Simulation summary

When MoCrP (P-62m) is calculated with r2SCAN, the modulus of rigidity (G) is 84.9 GPa, the elastic modulus (E) is 224 GPa, the transverse contraction ratio is 0.32, the D_calc is 7.63 g/cm3, the bulk modulus of elasticity is 207 GPa and the AU is 2.0. We ran r2SCAN on Na2AgPS4 (Pmn21) and found that its calculated bandgap is 2.29 eV. We ran r2SCAN on MgIn11 (P4/mmm) and found that its formation energy is -0.02 eV per atom. We ran r²SCAN shifted to the HSE06 gap on Na4Tb3BiS8 (R-3m) and found that its real part of the refractive index at 589 nm with the electric field perpendicular to c is 2.56 and its refractive index at 589 nm for light polarized along c is 2.37. When La2Ag3ZnIn4 (P-4m2) is calculated with r2SCAN, the L* (CIELAB colour) is 76, the a* value is 5, the CIE 1976 b* coordinate is 5 and the chroma (C*ab) is 7. When Ca2Cu3AuAl4 (P-4m2) is calculated with r2SCAN, the D(EF) with spin-orbit interaction is 0.44 per eV per atom. When Ba2BiRhO6 (Fm-3m) is calculated with r2SCAN, the magnetic moment per atom is 0.19 μ_B/atom. When MgNiSb (Pnma) is calculated with r2SCAN, the unscreened plasma frequency is 4.06 eV, the rms electron group velocity at EF is 4.97 ×10⁵ m/s, the ρ·λ is 15.3 ×10⁻¹⁶ Ω m², the lowest Drude plasma frequency is 3.84 eV, the maximum plasma frequency is 4.45 eV and the resistivity × MFP along the best axis is 12.4 ×10⁻¹⁶ Ω m². We ran r2SCAN on Ca8PdAg2 (C2/m) and found that its number of electrons in occupied 4d states per Pd atom is 9.7, its occupied Pd 4d band center relative to the Fermi level is -2.83 eV, its number of electrons in occupied 4d states per Ag atom is 9.9 and its occupied Ag 4d band center relative to the Fermi level is -4.95 eV. When Ca2ZnAl (P4/mmm) is calculated with r2SCAN, the unscreened plasma frequency is 4.44 eV, the rms electron group velocity at EF is 6.65 ×10⁵ m/s, the ρ·λ is 17.9 ×10⁻¹⁶ Ω m², the lowest Drude plasma frequency is 3.65 eV, the maximum plasma frequency is 5.69 eV and the resistivity × MFP along the best axis is 11.9 ×10⁻¹⁶ Ω m². We ran HSE06 on SnVO(PO4) (P-1) and found that its calculated bandgap is 2.27 eV. When C2H14F2Fe2N2O10S2 (P-1) is calculated with r²SCAN+U+rVV10, the formation energy is -1.11 eV per atom.